crystal  symmetry  case  theory  remark  result  experiment
Au on W's site in free-standing monolayer 2H-WS2  -  -  r2SCAN+rVV10  such values missed their lab check  (+/0) donor level above the valence band 0.40 eV; (+/0) donor level below the conduction band 1.58 eV; (+1/0) charge transition level relative to the vacuum level -5.56 eV; (0/−) acceptor level above the valence band 1.37 eV; (0/−) acceptor level below the conduction band 0.60 eV; (0/-1) charge transition level relative to the vacuum level -4.58 eV  -
ordered In0.125Al0.875N  Cm  Ta interstitial, ordered phase of the alloy  DD-RSH-CAM  a lower state may be missing; spin-orbit coupling matters here, and is left out; less sure for a partly filled d or f shell; this method missed its lab check  (4+/3+) transition level above the valence band 2.20 eV; (4+/3+) transition level below the conduction band 3.03 eV; (3+/2+) triple donor level above the valence band 3.14 eV; (3+/2+) triple donor level below the conduction band 2.09 eV; (0/−) acceptor level above the valence band 5.08 eV; (0/−) acceptor level below the conduction band 0.15 eV  -
an adatom of Cu on free-standing monolayer 2H-MoTe2  -  -  r2SCAN+rVV10  the same atoms are lower as another defect; such values missed their lab check  (+/0) donor level above the valence band 0.71 eV; (+/0) donor level below the conduction band 0.47 eV; (+1/0) charge transition level relative to the vacuum level -4.37 eV; (0/−) acceptor level above the valence band 1.35 eV; (0/−) acceptor level below the conduction band -0.17 eV; (0/-1) charge transition level relative to the vacuum level -3.73 eV  -
4H-silicon carbide  -  F–P complex (F_{C}–P_{C}), ground-state configuration in each charge state  r²SCAN  not checked against measurements  (+/0) donor level above the valence band 2.21 eV; pressure coefficient of the (+1/0) charge transition level with respect to the valence band edge 2 meV/GPa; pressure coefficient of the energy separation from the (+1/0) level up to the CBM 1 meV/GPa  -
rhombohedral barium titanate  -  substitutional As on the Ti site  r2SCAN with HSE06 band edges  the host's gap is unsure; this method missed its lab check  (+/−) transition level above the valence band 2.67 eV; (+/−) transition level below the conduction band 1.29 eV  -
baddeleyite-type hafnium oxide  -  Ti interstitial, spin-polarized, total moment 1 μB at charge state +3 and 0 μB at charge state +2  DD-r2SCAN  the spin is unsure; a lower electronic state was found  (3+/2+) triple donor level above the valence band 3.72 eV; (3+/2+) triple donor level below the conduction band 2.86 eV  -
cobalt interstitial in amorphous SiOCN with 11% hydrogen  -  lowest-energy site per supercell, averaged over supercells  HSE06 on r2SCAN geometries  not checked against measurements; the glass is a bond-switching model  (2+/+) double donor level above the valence band 1.74 eV; (+/0) donor level above the valence band 2.61 eV  -
IGZO  P2/m  Al–vacancy complex (Al_{Ga}–V_{O}), ordered cation arrangement, O site bonded to 1 Ga and 3 In at 2.15 Å on average, net magnetization 0 μB (q = +2), 1 μB (q = +1)  DD-r2SCAN  one charge is never the lowest (negative U); the pair isn't bound at some charges  (2+/+) double donor level above the valence band 3.48 eV; (2+/+) double donor level below the conduction band 0.61 eV  -
diamond cubic Si  Fd-3m  Se on Si's site, in its lowest form at each charge  DD-r2SCAN  -  (+/0) donor level above the valence band 0.82 eV; pressure coefficient of the (+1/0) charge transition level with respect to the valence band edge -8 meV/GPa; pressure coefficient of the energy separation from the (+1/0) level up to the CBM -9 meV/GPa  Si (Fd-3m): defect level below the conduction band 300 meV (for Se, donor, thermal ionisation energy)
In3AlAs4  P-43m  interstitial Cr, an ordered alloy  DD-RSH-CAM  a lower state may be missing; spin-orbit coupling matters here, and is left out; less sure for a partly filled d or f shell; a charge may not be stable; this method missed its lab check  (2+/+) double donor level above the valence band 0.23 eV; (2+/+) double donor level below the conduction band 0.92 eV  -
zinc oxide  -  Na–vacancy complex (Na_{Zn}–V_{O}), ground-state configuration in each charge state  HSE  not checked against measurements  (+/−) transition level above the valence band 2.26 eV; pressure coefficient of the (+1/-1) charge transition level with respect to the valence band edge -52 meV/GPa; pressure coefficient of the energy separation from the (+1/-1) level up to the CBM 68 meV/GPa  -
argutite (germanium dioxide)  -  substitutional Zn on the Ge site  r2SCAN with HSE06 band edges + a polaron self-interaction correction  may be too deep; the host's gap may be too narrow  (−/2−) double acceptor level above the valence band 1.86 eV; (−/2−) double acceptor level below the conduction band 1.89 eV  -
diamond (carbon)  -  substitutional Mo impurity  DD-RSH-CAM  less sure for a partly filled d or f shell  (+/0) donor level above the valence band 0.86 eV; (+/0) donor level below the conduction band 4.70 eV  -
Si on Mo's site in free-standing monolayer MoSi2N4  -  -  rev-vdW-DF2  such values missed their lab check  (−/2−) double acceptor level above the valence band 1.61 eV; (−/2−) double acceptor level below the conduction band 0.15 eV; (-1/-2) charge transition level relative to the vacuum level -3.97 eV  -
a vacancy of S in free-standing monolayer 1T-PtS2  -  -  rev-vdW-DF2  such values missed their lab check  (−/2−) double acceptor level above the valence band 2.61 eV; (−/2−) double acceptor level below the conduction band -0.85 eV; (-1/-2) charge transition level relative to the vacuum level -3.95 eV  -
beta-gallium oxide  C2/m  substitutional Tc on the Ga site, Ga site in a shell of 4 O, mean radius 1.84 Å, charge states +3 and +2 with net moments of 1 μB and 2 μB respectively, the +2 state being metastable  r²SCAN  this method missed its lab check  (3+/2+) triple donor level above the valence band 0.38 eV; (3+/2+) triple donor level below the conduction band 2.64 eV  -
2H-tungsten diselenide  -  substitutional Hf on the W site  G0W0@r2SCAN + r2SCAN+rVV10 relaxation energies  spin-orbit coupling matters here, and is left out; less sure for a partly filled d or f shell; a lower state may be missing; not converged with the cell's size; not checked against measurements  (0/−) acceptor level above the valence band 0.32 eV  -
HfZrO4  Pc  interstitial O next to interstitial O, an ordered alloy, in its lowest form at each charge  HSE  not checked against measurements  (2+/0) transition level above the valence band 1.09 eV; pressure coefficient of the (+2/0) charge transition level with respect to the valence band edge -16 meV/GPa; pressure coefficient of the energy separation from the (+2/0) level up to the CBM 27 meV/GPa  -
rutile SnO2  P42/mnm  Se on O's site  HSE  an unsure finite-size correction; the host's gap may be too narrow  (6+/4+) transition level above the valence band 0.82 eV  -
C on Se's site in free-standing monolayer SnSe (puckered)  -  -  r2SCAN+rVV10  depends on the cell's size; one charge is never the lowest in HSE06 (negative U); such values missed their lab check  (+/0) donor level above the valence band -0.15 eV; (+/0) donor level below the conduction band 1.53 eV; (+1/0) charge transition level relative to the vacuum level -4.80 eV  -
vacant O site in freestanding monolayer BiOCl  -  -  HSE  one charge is never the lowest in HSE06 (negative U); such values missed their lab check  (2+/+) double donor level above the valence band 2.63 eV; (2+/+) double donor level below the conduction band 1.14 eV; (+2/+1) charge transition level relative to the vacuum level -5.55 eV; (+/0) donor level above the valence band 2.29 eV; (+/0) donor level below the conduction band 1.48 eV; (+1/0) charge transition level relative to the vacuum level -5.89 eV  -
beta-silicon nitride  P6_3/m  O interstitial  DD-RSH-CAM  a lower state may be missing; this method missed its lab check  (0/−) acceptor level above the valence band 3.12 eV; (0/−) acceptor level below the conduction band 3.76 eV; (−/2−) double acceptor level above the valence band 3.47 eV; (−/2−) double acceptor level below the conduction band 3.41 eV  -
c-indium oxide  -  substitutional Co on the In site, ground-state configuration in each charge state  r²SCAN  its two charges lie on unlike sites or axes; one charge would lose its carrier to a band; not checked against measurements  (0/−) acceptor level above the valence band 1.72 eV; pressure coefficient of the (0/-1) charge transition level with respect to the valence band edge 23 meV/GPa; pressure coefficient of the energy separation from the (0/-1) level up to the CBM 11 meV/GPa  -
YAG (Y3Al5O12)  Ia-3d  Ta on Al's site, on the 16a site with 6 O neighbours at a mean 1.92 Å  DD-RSH-CAM  spin-orbit coupling matters here, and is left out; less sure for a partly filled d or f shell; a charge may not be stable; the carriers may be the host's own; the host's gap may be too wide  (−/2−) double acceptor level above the valence band 7.43 eV; (−/2−) double acceptor level below the conduction band 0.66 eV  -